* monoclinic TaW₃GeSi₇ (Cm, #8): PBEsol near-Fermi-level density of states (DOS, window half-width ≈ 0.4 eV) 0.214 states/eV per atom